Q: What does r2SCAN+rVV10 give for C6H13O3P (P21/m)?
A: The formation energy is -0.55 eV/atom.

Q: What does r²SCAN give for monoclinic V2NpNa3Se6 (C2/m)?
A: The formation energy is -1.37 eV/atom.

Q: What does r²SCAN give for tetragonal Co2VTi (P4/mmm)?
A: The formation energy is -0.27 eV/atom.

Q: What does r²SCAN give for monoclinic ordered LaMg0.5Zn1.5Pt (Cm)?
A: The formation energy is -0.77 eV/atom.

Task: estimate the r²SCAN result for tetragonal IrSb2O6 (P42/mnm).
Answer: formation energy -1.20 eV/atom

Task: estimate the r²SCAN result for tetragonal Pt7TiCa2P3 (I-4m2).
Answer: formation energy -1.05 eV/atom

Task: estimate the r2SCAN+U result for rhombohedral WZnF6 (R-3).
Answer: formation energy -2.66 eV/atom

Q: What does r2SCAN+U give for orthorhombic WOF3 (P212121)?
A: The formation energy is -2.60 eV/atom.

Task: estimate the r2SCAN+rVV10 result for hexagonal NiSrSb (P63/mmc).
Answer: formation energy -0.72 eV/atom

Q: What does r2SCAN+rVV10 give for orthorhombic BiAgSBr2 (Cmcm)?
A: The formation energy is -0.57 eV/atom.

Task: estimate the r²SCAN result for monoclinic Al7Pt4Y3 (C2/m).
Answer: formation energy -1.09 eV/atom

Task: estimate the r²SCAN result for TlSnHF6 (P1).
Answer: formation energy -2.31 eV/atom

Q: What does r²SCAN give for orthorhombic Pd2HoSi (Pnma)?
A: The formation energy is -1.03 eV/atom.

Q: What does r²SCAN give for orthorhombic Zn6PtIr (Pmm2)?
A: The formation energy is -0.34 eV/atom.

Task: estimate the r2SCAN+rVV10 result for orthorhombic NdBr2Cl (Cmcm).
Answer: formation energy -2.36 eV/atom

Task: estimate the r2SCAN+U result for triclinic MnTlLi2Cl8 (P-1).
Answer: formation energy -1.36 eV/atom

Task: estimate the r²SCAN result for tetragonal Ru5FeY2B2 (P4/mbm).
Answer: formation energy -0.37 eV/atom

Q: What does r²SCAN give for tetragonal AlFe5Si4 (P4/mmm)?
A: The formation energy is -0.28 eV/atom.

Q: What does r²SCAN give for rhombohedral Sr4N2ClF (R-3m)?
A: The formation energy is -1.87 eV/atom.

Q: What does r2SCAN+rVV10 give for monoclinic CaBaSiS4 (P21/m)?
A: The formation energy is -1.85 eV/atom.

Q: What does r²SCAN give for RuO2 (Pbcn)?
A: The formation energy is -1.14 eV/atom.
Measurements on RuO2 (tetragonal, P42/mnm) find a formation enthalpy of -305 kJ/mol (298 K).

Q: What does r²SCAN give for orthorhombic Tl5CdLi6 (Immm)?
A: The formation energy is -0.25 eV/atom.

Task: estimate the r²SCAN result for triclinic Nb12Li7O24 (P-1).
Answer: formation energy -2.60 eV/atom

Q: What does r2SCAN+rVV10 give for monoclinic PbTl2GeBr6 (P21/c)?
A: The formation energy is -0.86 eV/atom.